Simulation summary

InZrHf2B (space group P4/mmm, no. 123)
functional: r2SCAN meta-GGA
indium 5p occupation number per atom: 2.6
occupied In 5p band center relative to the Fermi level: -2.27 eV
boron 2p occupation number per atom: 2.6
occupied B 2p band center relative to the Fermi level: -2.64 eV

lanthanum rhodium oxide (LaRhO3) (space group Cmcm, no. 63)
functional: r2SCAN meta-GGA
conduction-band density-of-states effective mass: 5.1 m₀
effective density of states in the conduction band at 300 K: 2.9e+20 per cm³
splitting between the lowest and second-lowest conduction bands: 0.00 eV
m_h*: 2.3 m₀
m_dh*: 3.7 m₀
effective density of states for holes at T = 300 K: 1.8e+20 per cm³